bare Mo(110) versus amorphous HfO2 with 6.7 OH per nm², initial uptake of MoO2Cl2 after the inhibitor butanal (100 Pa; a full layer wherever it stays), precursor at 10 Pa by transition-state theory on r2SCAN+rVV10 (no better than guessing on published processes) (remark: this method missed its lab check on sticking probabilities; first steps on ideal surfaces, not a film's selectivity; one patch of a glass that a learned potential made; this approach missed its lab check on selectivity; uptake on HfO2 is rough; uptake on Mo(110) is rough) => log10(R_Mo(110)/R_HfO₂) for uptake at 250 °C -10.8, log10(R_Mo(110)/R_HfO₂) for uptake at 400 °C -9.4, log10(R_Mo(110)/R_HfO₂) for uptake at 550 °C -8.5